Computed values

When the (201) face of intermetallic Fe₇Ni₅ (Cmmm, no. 65) is calculated with r²SCAN, the WF is 4.93 eV.
We ran r²SCAN on the (10-1) face of chromium manganese silicide CrMnSi₂ (P2₁, no. 4) and found that its WF is 4.92 eV.
We ran r²SCAN on the (210) surface of B2 ScAl (Pm-3m) and found that its WF is 3.62 eV.
We ran GGA-PBEsol on the (21-30) face of hafnium zirconium nitride HfZr₅N₆ (P6₃/mcm, no. 193) and found that its WF is 3.06 eV.
We ran r²SCAN on the (103) surface of TaVMo (Imma) and found that its WF is 4.08 eV.
When the (001) face of intermetallic CoZnGa (P4/nmm, no. 129) is calculated with r²SCAN, the WF is 3.65 eV.
When the (107) face of MoSi2-type PdTi₂ is calculated with r²SCAN, the WF is 3.76 eV.
When the (101) face of intermetallic Sc₂Au (Pnma, no. 62) is calculated with r²SCAN, the WF is 3.58 eV.
We ran r²SCAN on the (10-10) face of Sc₄SiN₃ (P6₃/mmc, no. 194) and found that its WF is 2.76 eV.
We ran r²SCAN on the (012) face of intermetallic Ti₃Nb₂Mo (P2₁/m, no. 11) and found that its WF is 4.20 eV.
We ran r²SCAN on the (114) face of intermetallic Sc₃Ni₂Zn₃ (Cmcm, no. 63) (without spin polarization) and found that its WF is 3.94 eV.
We ran r²SCAN on the (101) face of hafnium molybdenum silicide HfMoSi (Pnma, no. 62) and found that its WF is 3.85 eV.